Calculated properties

MACE-MPA-0 (machine-learned potential) predicts that O6PbSc2Sn (space group Pmn21, orthorhombic) has a heat of formation of -2.5 eV atom⁻¹.
SevenNet-l3i5+D3(BJ) (machine-learned potential) predicts that rhombohedral perovskite lanthanum aluminum oxide (uniaxial strain ∥ [0001]: +2%) has a strain energy of 4.515 meV per atom and a stress along the uniaxial loading direction (positive for tension) of 6.591 GPa.
DFT (PBE) predicts that β-NiZn (space group Pm-3m, cubic) (uniaxial strain ∥ [001]: -3.6%) (remark: doubtful) has a strain energy of -0.511 meV per atom and a stress along the uniaxial loading direction (positive for tension) of 0.047 GPa.
r2SCAN meta-GGA predicts that Cd4S2SeTe (space group Cm, monoclinic) has a heat of formation of -0.7 eV atom⁻¹.
PBE+D3(BJ) predicts that ScSbSTe2 (space group R3m) has an elastic stiffness constant C13 of 18.49 GPa, an elastic stiffness constant C33 of 50.10 GPa, an elastic stiffness constant C44 of 22.55 GPa and an isotropic Poisson ratio (VRH) of 0.243.
SevenNet-l3i5+D3(BJ) (machine-learned potential) gives Ba2O6PbSn (space group Fm-3m, cubic) a polycrystalline P-wave velocity of 5.562 km/s, an isotropic aggregate VS of 3.186 km/s and a Debye temperature from elastic wave velocities of 424.0 K.
r2SCAN meta-GGA predicts that GaAlSb2 (space group Cm) (+1.12% shear strain between [100] and [010]) has a mean density of states in a window of roughly ±0.2 eV centred on EF of 0.363 states/eV per atom, a mean Fermi speed of 9.725 10⁵ m/s, a strain energy of 0.524 meV per atom and a shear stress of 0.610 GPa.
r²SCAN+rVV10 predicts that GeHfSiTi (space group Pmmm, orthorhombic) (remark: doubtful: it includes the strain energy of another functional's geometry) has a heat of formation of -0.5 eV atom⁻¹.